Calculated properties

crystal, space group, theory, result
Cs4Br3I, Cmmm, evGW0@r2SCAN, calculated band-gap energy 6.6 eV
CdK₂SiTe₄, #121, HSE06, lowest zone-center optical phonon frequency (negative if imaginary) 45.57 1/cm